Calculated properties

Crystal, Functional, Remark, Result
tetragonal Ba2Nb5O9 (001)/InSe (0001) [P-6m2] interface, r2SCAN+rVV10, this method failed a lab check: work of separation, work of separation 0.82 J/m²
rhombohedral BaGeF6 (01-12)/ReO3-type ScF3 (110) interface, r2SCAN+rVV10, -, work of separation 0.97 J/m²; shortest interatomic distance across the interface 2.10 angstrom; interface dipole barrier -2.04 eV
cubic InSb (100)/cubic SrS (100) interface, r2SCAN+rVV10, -, work of separation 0.42 J/m²; shortest interatomic distance across the interface 2.68 angstrom; interface dipole barrier 1.37 eV
fcc Cu (111)/tetragonal MgF2 (110) interface, r2SCAN+rVV10, this method failed a lab check: work of separation, work of separation 0.56 J/m²
body-centered cubic Nb (110)/cubic RuSi (110) interface, r2SCAN+rVV10, this method failed a lab check: work of separation, work of separation 4.67 J/m²
interface between TiN (001) and PtSi (011), r2SCAN+rVV10, -, "work of separation 1.73 J/m²; min(W_sep, 2γ_metal) 1.73 J/m²; contact angle θ 92 °; equilibrium interface separation deq 1.95 angstrom"
pyrite-type PdAs2 (110)/Mn5Si3-type Ti5Si3 (10-10) interface, r2SCAN+rVV10, -, work of separation 3.26 J/m²; shortest interatomic distance across the interface 2.32 angstrom; work function of PdAs2 minus that of Ti5Si3 1.20 eV
P63mc ZnO(10-10) on F-43m SiC(111)B, r2SCAN+rVV10, -, work of separation 3.58 J/m²; shortest interatomic distance across the interface 1.66 angstrom; interface dipole barrier -0.92 eV
tetragonal ZnSnP2 (110)/cubic GaAs (110) interface, r2SCAN+rVV10, -, work of separation 1.81 J/m²; shortest interatomic distance across the interface 2.34 angstrom; interface dipole potential step 0.07 eV
Pm-3m HoHg(110) on Im-3m V(110), r2SCAN+rVV10, -, work of separation 3.07 J/m²; shortest interatomic distance across the interface 2.73 angstrom; work function of HoHg minus that of V -1.19 eV
I4/mcm Ta5Si3(101) on P-3m1 Cs2PtC2(10-10), r2SCAN+rVV10, this method failed a lab check: work of separation, work of separation 1.17 J/m²
tetragonal CdSnP2 (110)/tetragonal AlInAs2 (100) [zincblende (110)] interface, r2SCAN+rVV10, -, work of separation 1.75 J/m²; shortest interatomic distance across the interface 2.35 angstrom; interface dipole potential step -0.04 eV
orthorhombic SrBi2Ta2O9 (100)/B1 NaH (100) interface, r2SCAN+rVV10, -, work of separation 0.85 J/m²; shortest interatomic distance across the interface 1.94 angstrom; interface dipole barrier 1.62 eV
"I-42d AgAlS2(110) on I-42d AgGaS2(110), fit 2", r2SCAN+rVV10, -, work of separation 1.31 J/m²; shortest interatomic distance across the interface 2.25 angstrom; interface dipole potential step 0.09 eV
Co(0001) on GeO2(100) (rutile structure), r2SCAN+rVV10, the interface didn't stay intact; this method failed a lab check: a work of adhesion's change between two substrates, "work of separation 1.10 J/m²; min(W_sep, 2γ_metal) 1.10 J/m²; contact angle θ 125 °"
interface between Nb (110) and MoSi-terminated Mo5Si3 (110), r2SCAN+rVV10, this method failed its lab check, "work of separation 4.55 J/m²; min(W_sep, 2γ_metal) 4.55 J/m²; contact angle θ 33 °"
Pn-3m Ag2O(110) on Fm-3m NaI(100), r2SCAN+rVV10, -, work of separation 0.75 J/m²; shortest interatomic distance across the interface 2.21 angstrom; interface dipole barrier -0.42 eV
fluorite-type RaF2 (110)/trigonal Si3N4 (10-10) interface, r2SCAN+rVV10, -, work of separation 0.91 J/m²; shortest interatomic distance across the interface 1.58 angstrom; interface dipole barrier -5.45 eV
chalcopyrite MgGeAs2 (100)/hexagonal MoTe2 (0001) interface, r2SCAN+rVV10, -, work of separation 0.29 J/m²; shortest interatomic distance across the interface 3.13 angstrom; interface dipole barrier 0.19 eV
cubic Mg2Sn (111)/monoclinic Y2SiO5 (11-1) interface, r2SCAN+rVV10, -, work of separation 1.16 J/m²; shortest interatomic distance across the interface 1.97 angstrom; interface dipole barrier 1.35 eV
MgCu2-type ZrW2 (100)/orthorhombic Sb2S3 (100) interface, r2SCAN+rVV10, this method failed a lab check: work of separation, work of separation 3.51 J/m²
P4/nmm SmSF(001) on F-43m GaP(100), r2SCAN+rVV10, -, work of separation 1.02 J/m²; shortest interatomic distance across the interface 2.57 angstrom; interface dipole barrier -0.03 eV
cubic Co2MnSi (110)/hexagonal Nb3Se4 (10-10) interface, r2SCAN+rVV10, -, work of separation 1.71 J/m²; shortest interatomic distance across the interface 2.34 angstrom; work function of Co2MnSi minus that of Nb3Se4 1.11 eV
tetragonal Pt2Si (101)/monoclinic ZnSiO3 (110) interface, r2SCAN+rVV10, this method failed a lab check: work of separation, work of separation 1.02 J/m²